MACE-MPA-0+D3(BJ) (machine-learned potential) gives sodium strontium selenide (Na2SrSe2) (space group P-3m1) a second-order elastic constant C44 of 23.84 GPa, a VRH Poisson's ratio of 0.255, a longitudinal sound velocity vl (polycrystalline) of 4.224 km/s, a vt (polycrystal) of 2.424 km/s and a Debye characteristic temperature from elastic data of 267.3 K. DFT (PBEsol) predicts that Mo2TiCrN4 (space group Imma) has a formation energy from the elements of -0.79 eV atom⁻¹. DFT (PBEsol) gives LaCdPS (space group R-3m) (on the lattice of LaZnPS) a Debye characteristic temperature from elastic data of 281.3 K. r2SCAN+D4 gives Ga4NP2As (space group Pmm2) a calculated VBM–CBM gap of 0.00 eV.